[r2SCAN on HSE06 geometries] 4H-silicon carbide [P63mc, No. 186], Ga_Si-Mg_Si, 4H polytype, charge -1, spin 1, on the hexagonal site of Si and the quasi-cubic site of Si, about C1 symmetry (remark: such values missed their lab check; the ground state is unsure; not corrected for spin contamination; D's sign means little): zero-field splitting D (spin-spin part only) = -1634 MHz, size of the zero-field splitting E (spin-spin part only) = 520 MHz
[HSE06 hybrid DFT] c-boron nitride, B_N, charge 0, spin 1, about Cs symmetry (remark: such values missed their lab check; the ground state is unsure; not corrected for spin contamination): zero-field splitting D (spin-spin part only) = 7891 MHz, size of the zero-field splitting E (spin-spin part only) = 505 MHz
[DD-PBE0 on HSE06 geometries] α-alumina [R-3c, No. 167], N_O-Zn_Al, charge 0, spin 1, about C1 symmetry (remark: such values missed their lab check; not corrected for spin contamination): zero-field splitting D (spin-spin part only) = 42636 MHz, size of the zero-field splitting E (spin-spin part only) = 528 MHz
[PBEsol on HSE06 geometries] C (carbon) [Fd-3m, No. 227], Be_C-V_C, charge -2, spin 1, about C3v symmetry (remark: such values missed their lab check; not corrected for spin contamination): zero-field splitting D (spin-spin part only) = 2284 MHz, size of the zero-field splitting E (spin-spin part only) = 0.00 MHz
[HSE06 hybrid DFT] α-quartz SiO2 [P3221], Hf on Si's site next to interstitial O, charge +2, spin 1, about C1 symmetry (remark: such values missed their lab check; not corrected for spin contamination): zero-field splitting D (spin-spin part only) = 59481 MHz, size of the zero-field splitting E (spin-spin part only) = 245 MHz
[HSE06 hybrid DFT] wurtzite gallium nitride, N_Ga, charge -2, spin 1, about C1 symmetry (remark: such values missed their lab check; the state is in doubt; the ground state is unsure; not corrected for spin contamination): zero-field splitting D (spin-spin part only) = 22215 MHz, size of the zero-field splitting E (spin-spin part only) = 703 MHz
[r2SCAN on HSE06 geometries] bixbyite indium oxide, N_O-V_In, charge 0, spin 1, on the In site with 6 O at a mean 2.19 Å, about C1 symmetry (remark: such values missed their lab check; not corrected for spin contamination): zero-field splitting D (spin-spin part only) = 33410 MHz, size of the zero-field splitting E (spin-spin part only) = 330 MHz
[HSE06 hybrid DFT] wurtzite zinc oxide, Ag_Zn-N_O, charge +2, spin 1, about Cs symmetry (remark: such values missed their lab check; not corrected for spin contamination): zero-field splitting D (spin-spin part only) = 29679 MHz, size of the zero-field splitting E (spin-spin part only) = 418 MHz